With HSE06, we obtain for Cu3Ga (Pm-3m) a computed band gap of 0.0 eV. With HSE06, we obtain for the (001) surface of Ca2BiF (P21/c) (13.8 Å film) a computed band gap of 1.5 eV. Calculations on the (11-20) surface of CaAuAs (P63mc) (11.0 Å film) with HSE06 yield a computed band gap of 1.1 eV. Calculations on the (10-10) face of hexagonal PdSn (P63/mmc, No. 194) (7.1-Å-thick slab) with N12 yield a computed band gap of 0.0 eV. Measurements on bulk PdSn (B31, Pnma) find a band gap of 0 eV (a metal, no gap). Calculations on a sheet of Hf2ZrS3Se3 (P31m) (1 layer) with HSE06+D3 yield a computed band gap of 1.5 eV. With r2SCAN+SOC, we obtain for a two-dimensional crystal of rhombohedral NbSeTe (R3m, No. 160) (number of layers: 3) a computed band gap of 0.0 eV. Calculations on monoclinic ZrSnGe2Si4O16 (Cm, No. 8) with r2SCAN yield a computed band gap of 3.3 eV. With r2SCAN, we obtain for cubic ordered SnTe0.25Se0.75 (Pm-3m, No. 221) a computed band gap of 0.0 eV. With HISS, we obtain for the (100) surface of Sc2Ag3Ga2 (Cmmm) (10.3 Å film) a computed band gap of 0.0 eV. With HISS, we obtain for orthorhombic La3IrO7 (Cmcm, No. 63) (remark: doubtful) a computed band gap of 1.6 eV. Calculations on tetragonal Ag2MoTe4 (P-42m, No. 111) with r2SCANh yield a computed band gap of 0.5 eV. With HSE06, we obtain for monoclinic SrCuBiS3 (P21/m, No. 11) a computed band gap of 1.9 eV. Calculations on cubic Rb2LaOsO6 (Fm-3m, No. 225) with optB88-vdW yield a computed band gap of 0.0 eV. Calculations on the (101) face of tetragonal V8Sn (I4/mmm, No. 139) (5.8-Å-thick slab) with r2SCAN yield a computed band gap of 0.0 eV. With PBEsol, we obtain for rhombohedral ordered CoSe0.75S1.25 (R3, No. 146) a computed band gap of 0.0 eV. Calculations on the (010) surface of Sr2AgAl (P21/m) (7.0 Å film) with HSE12s yield a computed band gap of 0.0 eV.